Simulation summary

Task: estimate the HSEsol result for RuTeSe in P2$_1$3.
Answer: computed minimum direct band gap 1.41 eV, ρ$_{calc}$ 8.91 g/cm^3 and signed distance to the hull of all other phases (positive above) 14 meV per atom

Task: estimate the hybrid DFT (HSE06) result for wurtsalt ZnZrN$_2$ in P3m1.
Answer: computed minimum direct band gap 3.96 eV, ρ$_{calc}$ 6.26 g/cm^3 and signed distance to the hull of all other phases (positive above) -38 meV per atom

Q: What does r²SCANh give for ReAlGe in I4mm?
A: The computed minimum direct band gap is 1.19 eV, the computed energy gap including spin-orbit interaction is 0.51 eV, the ρ$_{calc}$ is 11.22 g/cm^3 and the signed distance to the hull of all other phases (positive above) is -52 meV per atom.

Task: estimate the hybrid DFT (HSE06) result for Na$_3$Sr$_3$GaAs$_4$ in P6$_3$mc.
Answer: computed minimum direct band gap 1.07 eV

Task: estimate the hybrid DFT (HSE06) result for La$_2$Sn$_3$O$_9$ in P6$_3$/mmc.
Answer: computed minimum direct band gap 3.43 eV, computed energy gap including spin-orbit interaction 3.42 eV, ρ$_{calc}$ 6.12 g/cm^3 and signed distance to the hull of all other phases (positive above) 242 meV per atom

Q: What does hybrid DFT (HSE06) give for LiSr2Nb3O10 in I-4m2?
A: The computed minimum direct band gap is 3.42 eV.

Task: estimate the hybrid DFT (HSE06) result for K$_3$TeCl in Pnma.
Answer: computed minimum direct band gap 2.83 eV

Task: estimate the hybrid DFT (HSE06) result for Ba$_4$VN$_4$ in P$\bar{1}$.
Answer: computed minimum direct band gap 0.47 eV

Q: What does HSE06+D3 give for AgZnInTe3 in C2221?
A: The computed minimum direct band gap is 1.40 eV, the computed energy gap including spin-orbit interaction is 1.14 eV, the ρ$_{calc}$ is 6.06 g/cm^3 and the signed distance to the hull of all other phases (positive above) is 9 meV per atom.

Q: What does hybrid DFT (HSE06) give for K$_2$ZnAlF$_7$ in Imma?
A: The computed minimum direct band gap is 7.72 eV.

Task: estimate the hybrid DFT (HSE06) result for AgSbSe in Pnma.
Answer: computed minimum direct band gap 0.61 eV and computed energy gap including spin-orbit interaction 0.46 eV

Task: estimate the hybrid DFT (HSE06) result for Cu$_2$ZnSnTe$_2$Se$_2$ in C2.
Answer: computed minimum direct band gap 0.60 eV and computed energy gap including spin-orbit interaction 0.43 eV